Simulation summary

Compound  Space group  Case  Functional  Remark  Result
low-density amorphous InGaZnO₄ (4.75 g/cm³)  -  O atom (bonded to 2 Ga and 1 Zn; 2.87 Å from the defect) at interstitial H (charge -1; as a hydroxyl; nearest metals Zn at 2.4 Å, In at 2.7 Å, Ga at 3.0 Å, Zn at 3.4 Å and Zn at 4.0 Å)  HSE06 on r2SCAN geometries  such values missed their lab check; a learned potential made the glass; metals trap two of the electrons, and in HSE06 such forms are almost never as stable as charge +1; includes a lasting rearrangement of the glass  quadrupole coupling C_Q of ¹⁷O 5.32 MHz
CuAu-I ordered InGaAs2  P-4m2  As on Ga's site, In and Ga in alternate (001) planes (the real alloy is mostly random), charge +2, atom: In with 4 As at 2.61 to 2.68 Å, 4.2 Å from the defect  HSE06 ΔSCF on r2SCAN geometries  such values missed their lab check, which had only other elements; one k-point can split like atoms by about 0.3 eV  core-level In 3d binding-energy shift (relative to the perfect crystal) 0.49 eV
Si(100)(2×1)-Cl, one Cl atop each dimer atom  -  etch step (*Si)2(*SiCl)SiCl + HCl(g) → (*Si)2SiCl2 + *SiHCl (HCl breaking the Si-Si dimer bond), 1.18 nm² slab cell  ωB97M-V//r2SCAN+rVV10  r2SCAN+rVV10 missed its lab check on barriers; a lower path may exist  activation barrier (from the adsorbed state) 1.89 eV; transition-state energy (relative to the separated reactants) 1.74 eV; reverse barrier 1.94 eV; overall barrier (largest rise from any state to a later one) 1.89 eV
HfN  Fm-3m  Au on Hf's site  PBEsol on r2SCAN geometries  not checked against measurements  solution energy (against bulk Au and bulk Hf) 6.22 eV
cubic In₂O₃  -  sodium at the indium position, neutral defect on the C2 indium site  HSE06  -  distance from Na to O (the 2 nearest O) 2.22 Å; stretching force constant between Na and O (the 2 nearest O) 2.6 eV/Å²; distance from Na to O (the 3rd to 4th nearest O) 2.24 Å; stretching force constant between Na and O (the 3rd to 4th nearest O) 2.3 eV/Å²; distance from Na to O (the 5th to 6th nearest O) 2.31 Å; stretching force constant between Na and O (the 5th to 6th nearest O) 1.3 eV/Å²
Si (Fd-3m) substitutionally doped with 1.5×10²¹ cm⁻³ As (3.12 at.%)  -  periodically repeated neutral dopants, lattice constants fixed at the undoped r2SCAN values, no SOC  LAK on r2SCAN geometries  not checked against measurements  Fermi level above the conduction band edge 0.336 eV
the gas-phase dissociative ionization e⁻ + 1-C6H12 → nPr⁺ (rearranged) + allyl + 2 e⁻  -  parent molecule: 1-hexene, allyl: allyl radical  B2GP-PLYP-D3(BJ)//ωB97X-D3(BJ)  this method's mean absolute error is over its lab check's limit  thermochemical threshold energy at 0 K 10.24 eV
reaction C2H2* → 2 CH* on Si-terminated hexagonal MoSi2(10-11)  -  -  harmonic transition-state theory on rev-vdW-DF2  this method missed its lab check on barriers; a much lower path may exist  log10 of the forward rate constant in s⁻¹ (200 °C) -2.9; log10 of the forward rate constant in s⁻¹ (300 °C) 0.0; log10 of the forward rate constant in s⁻¹ (400 °C) 2.0; log10 of the backward rate constant in s⁻¹ (300 °C, per site at unit coverages) 0.8; log10 of the reaction probability per collision from the gas (300 °C) 0.0
SiCl₄ on a suspended single layer of WS₂  -  coverage 0.72 × 10¹⁴ cm⁻², molecular state  rev-vdW-DF2//r2SCAN+rVV10  not checked against measurements  adsorption energy (negative if bound) -0.37 eV
dehydrated amorphous SiO₂ surface exposing strained silicon atoms and bearing 1.4 free OH groups per square nanometer  -  C atom (in C5H5Mg; bonded to H, 2 C and Mg; one of 5 alike) of reacted MgCp2 (split into C5H5Mg (on O) and C5H5 (on Si)), 0.69 nm⁻² coverage  PBEsol ΔSCF on r2SCAN+rVV10 geometries  not checked against measurements; one small patch, and a learned potential made the glass; the surface is metastable, as it has a lower form; other products may be lower  core-level C 1s binding-energy shift (relative to C bonded to H, 2 C and Mg in gaseous MgCp2) 0.25 eV
gas-phase reaction BCl(OH)2 → B(OH)2 + Cl  -  -  a collision-limit estimate on ωB97M(2)//PBE0-D3(BJ)  not checked against measurements  log10 of an upper bound on the high-pressure rate constant in s⁻¹ (200 °C) -39.2; log10 of an upper bound on the high-pressure rate constant in s⁻¹ (300 °C) -29.4; log10 of an upper bound on the high-pressure rate constant in s⁻¹ (400 °C) -22.5
clean Ru(0001) surface  -  NH3 adsorbed, in-plane cell area 1.01 nm²  r2SCAN+rVV10  -  molecular adsorption energy (negative if bound) -1.30 eV